Task: estimate the transition-state theory on RPBE//r²SCAN+rVV10 result for the reaction Si2H5* → SiH(SiH3)* + H* (decomposition of an adsorbed fragment; the group's H moves to a surface Si atom that is two bonds from its site, and its Si atom bonds to a surface Si atom that is two bonds from its site) at the two atoms of one dimer (Si-Si2H5 and Si-H) on (001)-(2×1) surface of Si, clean away from the reaction site (2.36 nm² simulation cell) (remark: r2SCAN+rVV10 missed its lab check on barriers; a bare dimer is flat rather than buckled in some state; a lower path may exist; other bonds change too; the reference surface relaxed to a lower form).
Answer: log10 of the rate constant in s⁻¹ at 400 °C 6.3

Task: estimate the r²SCAN+rVV10 result for HfO₂ with the monoclinic P21/c structure and 6.25% cationic substitution by Sn (in-plane cell vectors of the polar phase's (001) plane scaled by -2% biaxial strain, own orientation of lowest energy, one special quasi-random Hf₃₀Sn₂O₆₄ cell) (remark: not checked against measurements).
Answer: energy referenced to the polar Pca21 film -32.9 meV per formula unit

Q: What does r²SCAN+rVV10//rev-vdW-DF2 give for solid Ru(C16H20) (C16H20 has SMILES CC(C)(c1ccc[cH-]1)C(C)(C)c1ccc[cH-]1) (molecular crystal, space group P21/c, 12 formula units per primitive cell) (remark: the same calculation in rev-vdW-DF2 missed its lab check on differences between like compounds)?
A: The static-lattice sublimation energy is 116.2 kJ/mol and the sublimation enthalpy at 298 K, estimated as the static lattice energy magnitude minus 2RT is 111.3 kJ/mol.

Task: estimate the RPBE//rev-vdW-DF2 result for CHCCHCC(ads) on RuAl(110) with Al/Ru termination (remark: the same calculation in rev-vdW-DF2 missed its lab check).
Answer: formation energy ΔE_f with respect to gaseous CH₄ and H₂ 7.50 eV